Simulation summary

When the reaction O-H* + SiH2I2 → O-SiH2I* + HI on amorphous SiO$_2$ with a methylated surface, used as a model of SiOCH, having 2.8 Si-CH$_3$ and 1.4 OH per square nanometer (1.45 nm² supercell, gas pressure 10 Pa) is calculated with transition-state theory on r²SCAN+rVV10 (remark: this method missed its lab check on sticking probabilities; one patch of a glass that a learned potential made; the slab may have a lower form), the Arrhenius activation energy for reaction from the adsorbed state (250 °C) is 0.82 eV, the log10 of the forward prefactor in s⁻¹ at 250 °C, with the adsorbed state as the initial state is 11.2, the log10[k(250 °C)/s⁻¹] for the adsorbed precursor state reacting is 3.3, the decadic logarithm of the reverse reaction rate constant, k in s⁻¹, at 250 °C is 0.8 and the log10 of the fraction of impinging molecules that react at 250 °C is -9.4.